Crystal; Symmetry; Case; Functional; Remark; Result
RuIr; P-6m2; (11-20) surface, 6.8 Å film; HSE12s; -; average DOS within approximately ±0.2 eV of the Fermi level 0.960 states/eV per atom
trigonal Mn6BGe2; P31m, trigonal; neutral manganese-on-germanium antisite, 27-atom supercell, elemental reference states; AM05; doubtful: it includes the strain energy of another functional's geometry; formation energy E_f 2.75 eV
trigonal Zn6S5Se(10-10) surface; P31m, trigonal; 11.4 Å thick layer; GAM; doubtful: it includes the strain energy of another functional's geometry; surface energy σ 0.36 J m-2
orthorhombic Si8C7Ge; Amm2, orthorhombic; boron-for-carbon substitution (site 1 of 4), substitution level 1/14; DFT (r2SCAN); -; substitutional energy 1.24 eV
orthorhombic LaNiO3; Imma, orthorhombic; neutral vacancy on the oxygen sublattice (5-fold site), cell size N_atoms = 40; hybrid DFT (HSE06); -; "average DOS within approximately ±0.4 eV of the Fermi level 0.041 states/eV per atom; spin polarization around the Fermi energy 88.30 %; M_tot per cell 8 μ_B; largest on-site spin moment 1.509 μ_B"
orthorhombic LaPt(100) surface; Cmcm, orthorhombic; 5.9 Å thick layer; DFT (r2SCAN); -; average DOS within approximately ±0.2 eV of the Fermi level 0.522 states/eV per atom
monoclinic CdHg4As2I4; P21, monoclinic; neutral arsenic-on-mercury antisite (site 3 of 4), cell size N_atoms = 44; hybrid DFT (HSE06); -; "theoretical width of the largest electronic gap close to E_F 1.360 eV; theoretical E_gap (HOMO-LUMO) 0.000 eV"
tetragonal TiPtAuCu(100) surface; I-4m2, tetragonal; 9.7 Å thick layer; hybrid DFT (HSE06); -; average DOS within approximately ±0.2 eV of the Fermi level 0.463 states/eV per atom
cubic CrRu; Pm-3m, cubic; -; DFT-PBEsol; -; theoretical energy gap 0.00 eV
tetragonal CaRu2BSi2; P4/mmm, tetragonal; -; hybrid DFT (HSE06); -; theoretical energy gap 0.00 eV
tetragonal In2GaAl3Sb6; P-4m2, tetragonal; neutral vacancy on the antimony sublattice (site 1 of 3), 24-atom supercell, elemental reference states; DFT (r2SCAN); -; formation energy E_f 2.96 eV
tetragonal ScZr2Fe; P4mm, tetragonal; -; OFR2; -; average DOS within approximately ±0.4 eV of the Fermi level 0.944 states/eV per atom
Au10Zn2Bi; P-1; neutral Au vacancy (14-fold site), 26-atom cell; DFT-PBEsol; -; "average outward displacement of the defect's nearest neighbors -0.073 Å; largest atomic shift in the host crystal 0.589 Å"
ScAu2Al; Fm-3m; neutral Al vacancy, 32-atom cell; mBEEF; -; average DOS within approximately ±0.4 eV of the Fermi level 0.422 states/eV per atom
YBiO2I2; -; Br substituting for I (next to 1 Bi, 4 I, 4 O and 4 Y) in a sheet, 1 in 8; DFT (r2SCAN); doubtful; electron affinity χ 4.18 eV
orthorhombic Nb6WIr; Amm2, orthorhombic; titanium-for-niobium substitution (site 1 of 4), substitution level 1/24; r2SCAN+SOC; -; substitutional energy 0.15 eV
Ta4W; I4/m; (100) surface, 3.6 Å film; DFT (r2SCAN); -; "nearest-neighbor distance averaged over all atoms 2.655 Å; slab thickness between the outermost nuclei 2.192 Å; minimum interatomic distance 2.610 Å"
tetragonal CrIr4(001) surface; I4/m, tetragonal; 9.4 Å thick layer; MS1; -; theoretical energy gap 0.00 eV
W2TiVO8; Pmm2; neutral W vacancy (site 2 of 2), 24-atom cell; hybrid DFT (HSE06); -; "M_tot per cell 4 μ_B; largest on-site spin moment 0.784 μ_B"
tetragonal CaCu2GeSe4(100) surface; I-42m, tetragonal; 15.2 Å thick layer; mTASK; -; theoretical direct band gap 1.813 eV
trigonal Au4In3Sn2Sb; P3m1, trigonal; neutral tin-on-gold antisite (next to 1 Au, 1 In and 6 Sn), cell size N_atoms = 30; DFT-PBEsol; -; average DOS within approximately ±0.4 eV of the Fermi level 0.380 states/eV per atom
Hf2Se3Te; P3m1; neutral Hf vacancy (site 3 of 4), 36-atom cell, from the pure elements; DFT (LDA); doubtful: it includes the strain energy of another functional's geometry; formation energy E_f 4.19 eV
InGa4As5; I-4m2; (100) surface, 8.1 Å film; r2SCAN+rVV10; -; electron affinity χ 3.95 eV
NbMoS3Se; -; sheet; DFT (r2SCAN); -; "a 3.315 Å; unit-cell parameter b 5.741 Å; out-of-plane distance between the outermost atoms 3.240 Å"